Simulation summary

When interstitial H next to interstitial H in monoclinic HfO2 (space group P21/c) (in its lowest form at each charge) is calculated with HSE06 hybrid DFT (remark: it may have changed its form; not checked against measurements), the change in formation energy at +2% biaxial strain in the (001) plane (charge 0) is -142 meV.